First-principles data

With a collision-limit estimate on CCSD(T)//PBE0-D3(BJ), we obtain for the gas-phase reaction MgCpPh → MgCp + Ph (remark: not checked against measurements) a log10 of the upper limit to the high-pressure-limit rate constant (s⁻¹) at 200 °C of -16.7, a log10 of the upper limit to the high-pressure-limit rate constant (s⁻¹) at 300 °C of -10.7 and a log10 of the upper limit to the high-pressure-limit rate constant (s⁻¹) at 400 °C of -6.5.
Calculations on Ni(dmap)2 adsorbed on Si-terminated NiSi2(111) (dmap: 1-dimethylamino-2-propoxide) with detailed balance with unit sticking on rev-vdW-DF2 (remark: this method missed its lab check on binding energies) yield a log10 of the desorption rate constant in s⁻¹ at 200 °C of 3.5, a log10 of the desorption rate constant in s⁻¹ at 300 °C of 6.0 and a log10 of the desorption rate constant in s⁻¹ at 400 °C of 7.8.
Calculations on Al(CH2CHCH2)I2* dissociation into AlI2* and CH2CHCH2* on the Al/Ni-terminated NiAl(110) surface with r2SCAN+rVV10//rev-vdW-DF2 (remark: this method puts whole depositions too far uphill; a bond is so stretched that an adsorbate may be little more than its pieces) yield a reaction energy relative to isolated adsorbed species, without coadsorbate interactions of 0.32 eV.
Calculations on the decomposition of surface-bound CH3CH2O to surface-bound CH3CHO and hydrogen adatom on W(110) with harmonic transition-state theory on rev-vdW-DF2 (remark: this method missed its lab check on barriers) yield a log10(k_1/s⁻¹), forward step, T = 200 °C of 5.7, a log10(k_1/s⁻¹), forward step, T = 300 °C of 7.0, a log10(k_1/s⁻¹), forward step, T = 400 °C of 7.9 and a log10(k_rev/s⁻¹) at 300 °C, per site at unit coverages of 3.3.
With r2SCAN+rVV10, we obtain for the reaction C2H2(g) → C2H2* (addition to dangling bonds; one C atom bonds to each site) at two top atoms that surface each other across a trough (bare Ge and bare Ge) on H/Si(110) surface, H-covered everywhere but the reaction site (1.25 nm² surface cell) a distance between C and Ge at the transition state, the shorter of two bonds the reaction forms of 2.66 angstrom, a distance between C and Ge at the transition state, the longer of two bonds the reaction forms of 4.55 angstrom and a lower bound on the imaginary vibrational wavenumber of the transition state of 193 1/cm.
Calculations on substitutional Al on the Ta site in amorphous Ta2N (site average) with r2SCAN (remark: not checked against measurements; a learned potential made the glass) yield a substitution energy relative to bulk Al and bulk Ta of 0.54 eV.
With r2SCAN+rVV10//rev-vdW-DF2, we obtain for formation of cyclo[C(C)CHCHCHCHCH]* and H* from cyclo[C(CH)CHCHCHCHCH]* on the Mo(110) facet (remark: the same calculation in rev-vdW-DF2 missed its lab check) an activation energy from the adsorbed reactant of 0.61 eV.
With HSE06 on r2SCAN geometries, we obtain for a Ga atom (bonded to 5 O; 3.94 Å from the defect) at interstitial H (charge -1; as a hydroxyl; nearest metals Ga at 2.5 Å, Ga at 2.6 Å, Ga at 2.6 Å, Ga at 2.7 Å and Ga at 3.0 Å) in Ga2O3 with an amorphous structure (remark: such values missed their lab check; a learned potential made the glass; metals trap two of the electrons, and in HSE06 such forms are almost never as stable as charge +1) a quadrupole interaction constant C_Q of the ⁷¹Ga nucleus of 15.7 MHz.